Simulation summary

crystal, case, theory, remark, energy relative to AbBcBbA BcCaCcB stacking [meV per unit cell], perpendicular distance between facing atomic planes of neighbouring layers [Å]
parallel bilayer of WSi2N4 midway between AbBcBbA BcCaCcB and AbBcBbA CaAbAaC stacking, "sites lettered from the bottom, anions in capitals", DFT-LDA, not checked against measurements, 9.97, 3.108
parallel bilayer of WSi2N4 on MoSi2N4 in AbBcBbA CaAbAaC stacking, "sites lettered from the bottom, anions in capitals, strained to a common lattice", rev-vdW-DF2, not checked against measurements; sensitive to the choice of valence shells, -0.06, 2.996